Calculated properties

Crystal; Symmetry; Method; Result
alpha-VTeO4; P21/c; r²SCAN+U+rVV10; "stiffness matrix element C11 38.7 GPa; stiffness matrix element C12 29.1 GPa; stiffness matrix element C13 49.4 GPa; stiffness matrix element C22 112 GPa; stiffness matrix element C23 4.7 GPa; stiffness matrix element C33 185 GPa"
La₃CrTi₃O₁₂; P1, no. 1; r²SCAN+U; energy separation to the next valence band of the same spin 0.00 eV
La₅Zn₅Ga₂; C2/m, no. 12; DFT-r2SCAN; "Drude plasma frequency 2.13 eV; vF,rms 2.30 ×10⁵ m/s; interconnect figure of merit ρλ 27.5 ×10⁻¹⁶ Ω m²; minimum plasma frequency 1.89 eV; highest plasma frequency ωp in any direction 2.49 eV; ρ0λ along the best axis 21.7 ×10⁻¹⁶ Ω m²"
Sr₂RhTeO₆; C2/m, no. 12; DFT-r2SCAN; total magnetic moment per atom 0.00 μ_B/atom
La₂RuIr₃; P6₃/mmc, no. 194; DFT-r2SCAN; "perceptual lightness L* 82; CIELAB a* 1; b* (CIELAB color) 2; CIELAB chroma C* 2"
ScTe₄; P4/mcc, no. 124; r²SCAN+rVV10; K0 30 GPa
C8H17NO2; P21; r²SCAN+rVV10; CBM effective mass 4.10 m₀
CaLaCuTeSe₂; Cmcm, no. 63; r²SCAN+rVV10 shifted to the HSE06 gap; "RI at 589 nm (along a) 2.97; n (E ∥ b, λ = 589 nm) 2.98; refractive index for 589 nm light polarised parallel to the c-axis 3.01"
ScAuGe; P6₃mc, no. 186; DFT-r2SCAN; "C_abs/V of a small sphere in water (400–700 nm) 9.6 μm²/μm³; C_abs/V of a small sphere in water (700–1350 nm) 2.9 μm²/μm³"
RbSrZnBr₅; C2/c, no. 15; r²SCAN+rVV10; "magnitude of the Sr quadrupole coupling constant 46.3 MHz; highest-frequency Sr NQR line 7.68 MHz; electric field gradient Vzz at Zn -1.13 ×10²¹ V/m²; η of the EFG at Zn 0.61; magnitude of the Zn quadrupole coupling constant 3.33 MHz; highest-frequency Zn NQR line 0.938 MHz"
La2Ag3ZnGa4; P-4m2; DFT-r2SCAN; "shear modulus 33.7 GPa; Young's modulus 88.8 GPa; Poisson ratio 0.32; D_calc 7.54 g/cm³; bulk modulus B 81.9 GPa; universal anisotropy index A^U 0.61"
CsCl-type RbF; -; DFT-r2SCAN; energy separation ΔE to the next valence band 0.00 eV
Cu₂AgAu₂Zn₂; C2/m, no. 12; DFT-r2SCAN; "shear modulus 30.3 GPa; Young's modulus 84.4 GPa; Poisson ratio 0.39; D_calc 12.2 g/cm³; bulk modulus B 129 GPa; universal anisotropy index A^U 2.8"
GdMoO₄F; P2₁/c, no. 14; DFT-r2SCAN; "electron DOS effective mass 6.6 m₀; Nc at 300 K 4.3e+20 cm⁻³; gap to the next-higher conduction band in the same spin channel 0.00 eV; effective mass of a hole (m*h) 4.3 m₀; valence band DOS mass 5.2 m₀; effective DOS Nv (T = 300 K) 3e+20 cm⁻³"
HfCu₃; Pmmn, no. 59; DFT-r2SCAN; "DOS at EF with SOC 0.49 per eV per atom; E_coh with spin-orbit coupling 4.56 eV/atom"
K₃Gd(PO₄)₂; P2₁/m, no. 11; DFT-r2SCAN; "electric field gradient Vzz at Gd -14.2 ×10²¹ V/m²; η of the EFG at Gd 0.04; magnitude of the Gd quadrupole coupling constant 437 MHz; highest-frequency Gd NQR line 218 MHz"